Calculated properties

Al₅InP₂As₄ (space group P3m1), +1% [1-100] uniaxial strain by GW (G₀W₀@PBE) => calculated bandgap 1.34 eV
Pb₂BO₃Br (space group P321) by DFT (r2SCAN) => C13 15.69 GPa, C33 37.72 GPa, C44 13.47 GPa, VRH Poisson's ratio 0.303, aggregate compressional wave velocity VP 2.921 km/s, transverse sound velocity vt of the polycrystalline aggregate 1.554 km/s
BePb₄S₃Se₂ (space group I4/mmm) by PET-OMAD-S (machine-learned potential) (remark: without LO-TO splitting) => highest phonon wavenumber at q = 0 (without LO–TO splitting) 682 1/cm
Zr₂TiCu₃ (space group P4/mmm) by hybrid DFT (HSE06) => atomic volume 16.6 Å3/atom
MoW₃ (space group Cmcm), using the MoCr₃ cell parameters by DFT-LDA => density of electronic states g(E) within roughly 0.2 eV on either side of the Fermi level 0.487 states/eV per atom
La₂PdPtIn₂N₂ (space group P2₁/m) by DFT (PBEsol) => density of electronic states g(E) within roughly 0.4 eV on either side of the Fermi level 0.347 states/eV per atom
Pb₃HgTe₄ (space group P-1), ordered, space group P-1 by ωB97X (remark: doubtful: it includes the strain energy of another functional's geometry) => energy relative to the ordered C2/m structure -15.11 meV per atom
Zn₇HgSe₇Te (space group P3m1) by hybrid DFT (HSE06) => calculated minimum direct energy gap 1.110 eV